DFT results

With r2SCAN meta-GGA, we obtain for yttrium gold oxide (YAu2O4) in C2/c, no. 15 a V/N of 12.9 Å^3/atom.